splitting of the Si–H bond of the silicon-mimicking cluster Si(SiH3)2F-H by a water molecule with NH3 assisting in aqueous media, 3 additional explicit water molecules, 1 M etchant, associative mechanism
functional: ωB97M-V/SMD//B3LYP-D4
remark: this method missed its lab check
ΔG‡(25 °C, largest rise from reactants or any earlier minimum): 55.0 kJ/mol
per-bond log10 TST rate (rate in s⁻¹) for 1 M etchant at T = 25 °C: 3.2
base-10 logarithm of the second-order rate constant per bond in L/(mol·s) from the Eyring equation at 25 °C and infinite dilution: 3.2

reaction Rh(CH2CHCH2)(CO)2* → Rh(CO)2* + CH2CHCH2* on Si-terminated MnP-type RhSi(011) (axes b < a < c) precovered with 12.6 H per nm², supercell area of 1.58 nm²
functional: harmonic transition-state theory on RPBE//rev-vdW-DF2
remark: the surface itself rearranges; the layer rearranges into a higher form than its reference, and a lower one may exist; only an estimate, as no saddle converged; may be too fast, as any rise to the separated fragments isn't counted
log10(s_r) at 300 °C, with s_r the reactive sticking coefficient without blocking by the layer: -13.2

HfI4 + BCl3 → HfClI3 + BCl2I (gas-phase ligand exchange)
functional: ωB97X-D3(BJ)
entropy of the singlet transition state for step 1 of 2 relative to the separated reactants at 298 K and 1 bar: -160.5 J/(mol K)
ΔZPVE (TS minus isolated reactants, singlet PES, step 1 of 2): 0.4 kJ/mol

aqueous-phase oxidation of In(OH)2(H2O)-PH2 (a model cluster for InP) with H2O2 at the In-P bond, 2 extra explicit H2O, [etchant] = 1 M, multistep oxidation, not the lowest path found
functional: ωB97M-V/SMD//B3LYP-D4
remark: this method missed its lab check; probably too high, as this functional overestimates saddles with a long O-O bond; the metal has fewer neighbors than in many solids, so may react far more easily than its film; the metal may hold too few waters; ωB97M-V's barriers on metals are below measured ones
ΔG‡(25 °C, largest rise from reactants or any earlier minimum): 133.4 kJ/mol

1T-PtS2 monolayer, free-standing, with adjacent upper-face and lower-face S vacancies at minimum separation and one Co atom
functional: HSE06+rVV10 on r2SCAN+rVV10 geometries
remark: not checked against measurements; the empty opening is metastable; assumes that the spin changes freely; leaving the opening costs more
permeation barrier across the sheet, referenced to the landing site: 0.45 eV

Ta(NtBu)(NEt2)3 adsorbed on Si(100)-(2×1), with one F on each dimer atom, coverage 0.42 per nm², intact
functional: r2SCAN+rVV10
remark: not checked against measurements; at best metastable, as a reacted form is lower in r2SCAN+rVV10
ΔE_ads (negative means binding): -1.01 eV

homogeneous gas reaction in which Pt(PF3)3 oxidatively adds HI to afford PtHI(PF3)3
functional: PBE0-D3(BJ)//ωB97X-D3(BJ)
remark: the same calculation in ωB97M-V missed its lab check on transition metals' reaction enthalpies; the path may end in a higher isomer of the product
ΔH_rxn at 298 K: -77.1 kJ/mol

reaction Mo(N(CH3)2)4* → Mo(N(CH3)2)3* + N(CH3)2* on Mo(110) precovered with 5.7 CH3 per nm², supercell area of 1.75 nm²
functional: optB88-vdW//rev-vdW-DF2
remark: the same calculation in rev-vdW-DF2 missed its lab check on clean surfaces' barriers; any barrier to entering the layer is left out
transition-state energy relative to the gas-phase reactant: -0.38 eV

reaction ZrCp2Cl2* → ZrCp2Cl* + Cl* on Si-terminated ZrSi2(021) (axes c < a < b)
functional: RPBE//rev-vdW-DF2
remark: DFT didn't follow the whole path
transition-state energy relative to the gas-phase reactant: 1.21 eV

fluorinated bixbyite In2O3(111), with 3.4 F per nm², ligand transfer F* + SnCl4 → Cl* + SnFCl3, which hands Cl to a top In atom (originally bonded to 3 O and 3 F), 1.78 nm² cell
functional: r2SCAN+rVV10
Bader atomic charge of the reacting indium atom in the transition-state structure: 1.96 e
Bader atomic charge of the reacting fluorine atom in the transition-state structure: -0.76 e
Bader atomic charge of the reacting tin atom in the transition-state structure: 2.34 e
Bader atomic charge of the reacting chlorine atom in the transition-state structure: -0.59 e

hydroxylated MgO(111), with 13.1 bridging OH per nm², after replacing 3.3 OH per nm² by Br, 0.92 nm² cell
functional: r2SCAN+rVV10
mean net atomic charge (Bader) of added Br with 3 Mg neighbors: -0.85 e
mean Br-Mg bond length for added bromine bonded to 3 Mg: 2.747 Å

layered perovskite Sr5Ti4O13 (Ruddlesden-Popper) with 1 La in place of Sr and 1 Al in place of Ti for every 2 formula units, lowest-energy arrangement found, stress-free, in C2, axes from the undistorted RP structure with a ≤ b
functional: PBEsol on r2SCAN+rVV10 geometries
remark: not checked against measurements
average Born effective charge of Ti along the a axis: 6.89 e
site-averaged b-axis Born effective charge of titanium: 6.78 e
mean Z*_cc(Ti): 6.02 e
average Born effective charge of Al along the a axis: 3.84 e
site-averaged b-axis Born effective charge of aluminum: 3.89 e
mean Z*_cc(Al): 3.83 e

bare Si0.5Ge0.5(100)-p(2×2) with asymmetric dimers, one impact of a neutral 5 eV H atom, incident along the normal, aimed at a point 0.1 Å from the highest Si atom, on a line that passes 0.10 Å from Si 0.9 Å below the top and 1.97 Å from Ge 3.1 Å below the top, slab at 0 K
functional: r2SCAN molecular dynamics
remark: not checked against measurements; one trajectory, not a mean
reflected H kinetic energy: 4.52 eV
H energy retention on reflection: 90.4 %
off-normal exit angle of the reflected H projectile: 20 degrees
deflection angle of the reflected H from its incoming direction: 160 degrees

low-density a-InGaZnO4 (ρ = 5.24 g/cm³), Ga atom (bonded to 4 O; 2.85 Å from the defect) at an O vacancy with one H 2.8 Å away (charge -1; as H on metal; the missing O was bonded to 2 Ga and 2 Zn; the metals nearest to the vacant site are Ga at 1.5 Å, Ga at 1.6 Å, Zn at 2.5 Å, Zn at 2.8 Å and Ga at 3.6 Å)
functional: LAK on r2SCAN geometries
remark: such values missed their lab check; a learned potential made the glass; metals trap two of the electrons, and in HSE06 such forms are almost never as stable as charge +1; the sign means little, as η is near 1
⁷¹Ga quadrupole coupling constant (C_Q): 15.9 MHz

non-crystalline Ga2O3, O atom (bonded to 3 Ga; 2.54 Å from the defect) at an O vacancy holding one H (charge -1; as H on metal; the missing O was bonded to 3 Ga; nearest metals Ga at 1.5 Å, Ga at 1.8 Å, Ga at 2.2 Å, Ga at 3.3 Å and Ga at 3.4 Å)
functional: HSE06 on r2SCAN geometries
remark: such values missed their lab check; a learned potential made the glass; metals trap two of the electrons
electric quadrupole coupling constant C_Q of the O-17 nucleus: 6.54 MHz

Co/Si-terminated CoSi2(110) with adsorbed CH3CH2CH2CH
functional: rev-vdW-DF2
remark: this method missed its lab check
formation energy relative to CH4(g) and H2(g): 2.06 eV